Compound  Space group  Theory  Result
Na3ZnB5O10  P21/c  r²SCAN  calculated least direct gap 5.04 eV
Sc2PoO2(001)  #139  r2SCAN+rVV10  surface energy 0.61 J/m2